Simulation summary

We ran r²SCAN on CaPbO2 (C2/c, monoclinic) and found that its mean atomic volume is 16.1 Å^3/atom.